{"formula": "gaseous RuH2Cl", "case": "name: chlorodihydridoruthenium", "xc": "B2GP-PLYP-D3(BJ)//ωB97X-D3(BJ)", "remark": "not checked against measurements; a species has a lower, rearranged form; a ground state's spin is unsure", "adiabatic ionization energy (the cation is rearranged) [eV]": 8.16}
{"formula": "gaseous AlF2(py)", "case": "name: difluoro(pyridine)aluminium", "xc": "ωB97M-V//ωB97X-D3(BJ)", "remark": "not checked against measurements", "adiabatic ionization energy [eV]": 5.42}
{"formula": "gaseous CuCp(SMe2)", "case": "name: (cyclopentadienyl)(dimethyl sulfide)copper", "xc": "PBE0-D3(BJ)//ωB97X-D3(BJ)", "remark": "not checked against measurements", "adiabatic ionization energy [eV]": 6.73, "adiabatic electron affinity (the anion is in loosely held pieces) [eV]": 0.11}
{"formula": "gaseous AlFCl", "case": "name: chlorofluoroaluminium", "xc": "r2SCAN-D4//ωB97X-D3(BJ)", "adiabatic ionization energy [eV]": 8.34}
{"formula": "gaseous AlH2(NHtBu)", "case": "name: (tert-butylamido)dihydridoaluminium", "xc": "CCSD(T)//ωB97X-D3(BJ)", "remark": "not checked against measurements", "adiabatic ionization energy [eV]": 8.45}
{"formula": "gaseous WCl5(OiPr)", "case": "name: pentachloro(isopropoxo)tungsten", "xc": "ωB97M-V//ωB97X-D3(BJ)", "remark": "not checked against measurements; the ion is at best metastable", "adiabatic ionization energy [eV]": 9.56}
{"formula": "gaseous Sn(CH2SiMe3)Cl3", "case": "name: trichloro(trimethylsilylmethyl)tin", "xc": "B2GP-PLYP-D3(BJ)//ωB97X-D3(BJ)", "remark": "not checked against measurements; the ion is at best metastable", "adiabatic ionization energy [eV]": 9.53}
{"formula": "gaseous GeOBr2", "case": "name: dibromooxogermanium", "xc": "r2SCAN-D4//ωB97X-D3(BJ)", "remark": "not checked against measurements", "adiabatic ionization energy [eV]": 9.94, "vertical electron affinity [eV]": 1.36, "adiabatic electron affinity [eV]": 2.74, "anion vertical detachment energy [eV]": 3.68}
{"formula": "gaseous In(MeCp)", "case": "name: (methylcyclopentadienyl)indium", "xc": "PBE0-D3(BJ)//ωB97X-D3(BJ)", "remark": "not checked against measurements; a structure keeps a stray imaginary mode", "adiabatic ionization energy [eV]": 7.40}
{"formula": "gaseous CF3CH2OCF2", "xc": "ωB97M-V//ωB97X-D3(BJ)", "remark": "not checked against measurements", "adiabatic ionization energy [eV]": 7.49}
{"formula": "gaseous AlH2(iPr)", "case": "name: dihydrido(isopropyl)aluminium", "xc": "r2SCAN-D4//ωB97X-D3(BJ)", "adiabatic ionization energy [eV]": 8.12}
{"formula": "gaseous CHFI", "case": "name: fluoroiodomethyl radical", "xc": "r2SCAN-D4//ωB97X-D3(BJ)", "adiabatic ionization energy [eV]": 8.18}
{"formula": "gaseous TiBr", "case": "name: titanium monobromide", "xc": "CCSD(T)//ωB97X-D3(BJ)", "remark": "not checked against measurements", "adiabatic ionization energy [eV]": 6.98, "vertical electron affinity [eV]": 1.30, "adiabatic electron affinity [eV]": 1.36, "anion vertical detachment energy [eV]": 1.42}
{"formula": "gaseous MoH(CO)4", "case": "name: tetracarbonylhydridomolybdenum", "xc": "ωB97M-V//ωB97X-D3(BJ)", "remark": "not checked against measurements", "adiabatic ionization energy [eV]": 7.12, "vertical electron affinity [eV]": 1.91, "adiabatic electron affinity [eV]": 2.79, "anion vertical detachment energy [eV]": 3.15}
{"formula": "gaseous SnF3(NHMe2)", "case": "name: (dimethylamine)trifluorotin", "xc": "ωB97M-V//ωB97X-D3(BJ)", "remark": "not checked against measurements", "adiabatic ionization energy [eV]": 7.38}
{"formula": "gaseous SiBrI3", "case": "name: bromotriiodosilane", "xc": "r2SCAN-D4//ωB97X-D3(BJ)", "remark": "not checked against measurements", "adiabatic ionization energy (the cation is rearranged) [eV]": 9.04, "vertical electron affinity [eV]": 0.87, "adiabatic electron affinity [eV]": 1.89, "anion vertical detachment energy [eV]": 2.78}